First-principles data

BaCuSb (barium copper antimonide) (space group P63/mmc) by PET-MAD-S 1.6 (machine-learned potential) -> heat of formation -0.86 eV/atom
CN3Nb3Ti (space group R3m) by rev-vdW-DF2 -> DOS within ~0.2 eV of EF 0.359 states/eV per atom
Ga2In2PSb3 (space group P3m1) by rVV10 -> heat of formation -0.05 eV/atom
Cd2Nb2O7 (space group C2/m) by DD-PBE0 -> calculated energy gap 5.53 eV
MoPd7 intermetallic (space group P-6m2) by SevenNet-l3i5 (machine-learned potential) -> V/N 15.4 Å^3/atom
K3ScCo2O6 (space group Pnnm) by PBE+U -> magnetic moment 0.00 μ_B/atom
RbCrI3 (rubidium chromium iodide) (space group C2/m) by mBJ -> magnetic moment 0.80 μ_B/atom
Fe13Ni (space group Amm2) by DFT-PBEsol (remark: doubtful) -> distance from Fe to its farthest first-shell neighbor 2.496 Å